Computed values

DFT-PBEsol gives a Sb(P) center in skutterudite LaOs4P12 (substituted fraction x = 1/24) (remark: doubtful) a D(E) averaged from about 0.4 eV below to about 0.4 eV above E_F of 0.226 states/eV per atom.